{"compound": "LuCo2Ge2", "space_group": "I4/mmm", "method": "DFT-PBEsol", "density [g/cm³]": 9.819, "average nearest-neighbor distance ⟨dNN⟩ [Å]": 2.435, "a [Å]": 3.861, "cell parameter along the c axis [Å]": 9.942, "avg. NN distance at the Lu site (22 neighbors) [Å]": 3.276}
{"compound": "hexagonal WTa3N4", "space_group": "P-6m2", "method": "DFT-r2SCAN", "density [g/cm³]": 15.32, "average nearest-neighbor distance ⟨dNN⟩ [Å]": 2.211, "a [Å]": 5.841, "cell parameter along the c axis [Å]": 2.872, "mean nearest-neighbour (NN) distance of tantalum for a coordination number of 6 [Å]": 2.217}
{"compound": "monoclinic Ga3LaO6", "space_group": "Pc", "method": "DFT-PBEsol", "density [g/cm³]": 6.788, "average nearest-neighbor distance ⟨dNN⟩ [Å]": 1.984, "a [Å]": 5.227, "lattice constant b [Å]": 5.361, "cell parameter along the c axis [Å]": 9.324, "lattice angle β of the conventional cell [°]": 123.7}
{"compound": "hexagonal SrSi4O9", "space_group": "P-6c2", "method": "DFT-r2SCAN", "density [g/cm³]": 3.427, "average nearest-neighbor distance ⟨dNN⟩ [Å]": 1.700, "a [Å]": 6.396, "cell parameter along the c axis [Å]": 9.408, "mean nearest-neighbour (NN) distance of strontium for a coordination number of 6 [Å]": 2.674}
{"compound": "monoclinic SiGeS4", "space_group": "P2_1", "method": "r2SCAN+D3(BJ)", "density [g/cm³]": 2.688, "average nearest-neighbor distance ⟨dNN⟩ [Å]": 2.146, "a [Å]": 5.908, "lattice constant b [Å]": 7.970, "cell parameter along the c axis [Å]": 6.163, "lattice angle β of the conventional cell [°]": 102.9}
{"compound": "tetragonal AlCuTa2", "space_group": "I4/mmm", "method": "DFT-r2SCAN", "density [g/cm³]": 12.02, "average nearest-neighbor distance ⟨dNN⟩ [Å]": 2.789, "a [Å]": 3.944, "cell parameter along the c axis [Å]": 8.039, "avg. NN distance at the Ta site (12 neighbors) [Å]": 2.807}
{"compound": "cubic TaAlCa2O6", "space_group": "Fm-3m", "method": "DFT-HSE06", "density [g/cm³]": 5.653, "average nearest-neighbor distance ⟨dNN⟩ [Å]": 2.052, "a [Å]": 7.671, "avg. NN distance at the Ca site (12 neighbors) [Å]": 2.712}
{"compound": "cubic GaLi3", "space_group": "Fm-3m", "method": "DFT-r2SCAN", "density [g/cm³]": 2.361, "average nearest-neighbor distance ⟨dNN⟩ [Å]": 2.745, "a [Å]": 6.339, "avg. NN distance at the Ga site (8 neighbors) [Å]": 2.745}